Simulation summary

InGaZnO4 (amorphous, quench rate = 270 K/ps), O atom (bonded to 1 In, 1 Ga and 1 Zn; to 1 In, 1 Ga and 2 Zn without the defect; 3.70 Å from the defect) at interstitial H (charge -1; as H on metal; nearest metals Zn at 1.6 Å, Zn at 2.0 Å, In at 2.7 Å, Ga at 2.8 Å and Zn at 3.1 Å) / r2SCAN meta-GGA (remark: not checked against measurements; a learned potential made the glass; usually not the lowest form at this charge; includes a lasting rearrangement of the glass; without the cell's charged background, about 0.2 eV higher per unit of positive charge; with the core hole its sign may differ) / initial-state O 1s binding-energy shift (relative to its element's mean in the defect-free film) -0.32 eV / initial-state O 1s binding-energy shift (relative to the same atom without the defect) -0.25 eV
SiO2 (P3121), α-quartz structure, in compression along [10-10], other stresses relaxed / DFT (PBEsol) / true compressive stress (at 22.9% compressive strain) 24.2 GPa / true compressive stress (at 24% compressive strain) 23.5 GPa / true compressive stress (at 26% compressive strain) 19.7 GPa
Ru(0001) with 1.0 Cl/nm² on the terrace, etch step *RuCl2 + *Cl → RuCl3(g) (the Ru is an adatom, and takes Cl from the terrace), simulation cell with a 1.01 nm² cross-section parallel to the surface / rev-vdW-DF2//r2SCAN+rVV10 (remark: not checked against measurements) / reaction energy (to the adsorbed product in its lowest form found) 1.02 eV
monoclinic HfO2 (P21/c), Al-on-Hf substitution paired with the O vacancy, charge +2, spin 1/2, on the O site with 3 Hf at a mean 2.08 Å, about C1 symmetry, nucleus: Hf with 6 O at 2.02 to 2.18 Å, 2.13 Å from the atom with the most spin / PBEsol on HSE06 geometries / net spin on the atom (in its Voronoi cell) -0.012 electrons
a single Ru adatom on Mo(110), with half a layer of O in threefold hollows (2×1) / RPBE (remark: the same calculation in r2SCAN+rVV10 missed its lab check on barriers; a lower site may have been missed; the adatom is metastable, as it's lower once it enters or rearranges the surface; it may sink or react before it hops) / hopping diffusion barrier in the easiest direction 0.895 eV / hopping diffusion barrier in the second easiest direction 1.160 eV